DFT results

CuAu-ordered GaSb₀.₅As₀.₅, 3d5/2 core orbital of arsenic
functional: hybrid DFT (HSE06)
VBM-referenced binding energy (BE): 40.38 eV